orthorhombic Ag2GeTe2S (Cmc21) was studied in r²SCAN+SOC, where its energy of mixing from Ag2GeS3 and Ag2GeTe3 in the Cmc21 structure equals 33.4 meV/atom.